Calculated properties

formula, case, method, remark, result
bare Ru(0001), "reaction Ru(tmm)(CO)3 → Ru(tmm)(CO)3* (between the inhibitors; Ru(tmm)(CO)3 = tricarbonyl(trimethylenemethane)ruthenium) at a full inhibitor layer of thiophene (bound by thiophene → C4H4S*; 2.5 per nm²), less one molecule per cell,, 1.57 nm² cell", rev-vdW-DF2//r²SCAN+rVV10, not checked against measurements, E(adsorbed products) − E(separated reactants) -1.43 eV
MoHO2Cl* dissociation to MoO2Cl* + H* at the (110) surface of molybdenum, -, RPBE//rev-vdW-DF2, this method puts whole depositions too far uphill, reaction energy at infinite separation of the adsorbed species -0.04 eV